Simulation summary

Compound, Case, Functional, Remark, "DFT reaction energy of passivation against F2 molecules, EF at mid-gap in amorphous In3GaZn2O8 (negative values exothermic) [eV]", "Passivation energy by reaction with 2 HF molecules and release of H2, negative if exothermic, Fermi level at midgap of amorphous In3GaZn2O8 [eV]"
an O vacancy with added 2 F near the interface of amorphous HfO2 on amorphous In3GaZn2O8, 2.9 Å into the amorphous In3GaZn2O8 from interface 1, HISS, one site in one model; includes a wider rearrangement of the stack; a lower structure may be missing; not checked against measurements, -5.54, 0.54